Computed values

free-standing SnO$_{2}$(110) thin film (rutile, P42/mnm, 6 cation layers), 2×1, no adsorbates, 2 In_Sn + 1 V_O / 43 Å², dopants in the outermost cation layer by one-shot HSE06 on r2SCAN+rVV10 orbitals and geometries (remark: the same calculation in r2SCAN+rVV10 missed its lab check) => E$_{seg}$(In) vs. slab center, negative means segregation is favored -1.149 eV per In
isolated slab with 6 metal-atom layers built from bulk P21/c Hf$_{0.5}$Zr$_{0.5}$O$_{2}$ in the (-111) orientation, plane-by-plane Hf–Zr alternation, no passivation, In_Hf ×2 and V_O ×1 per 44 Å², dopants in the outermost cation plane by r2SCAN+rVV10 (remark: this method missed its lab check) => E$_{seg}$(In) vs. slab center, negative means segregation is favored -0.956 eV per In
isolated slab with 6 metal-atom layers built from bulk P21/c ZrO$_{2}$ in the (-111) orientation, 2 substitutional In (Zr site, second cation layer) and 1 V_O per 44 Å² supercell, clean slab by LDA on r2SCAN+rVV10 geometries (remark: the same calculation in r2SCAN+rVV10 missed its lab check; includes a move of the O vacancy to the surface) => E$_{seg}$(In) vs. slab center, negative means segregation is favored -0.368 eV per In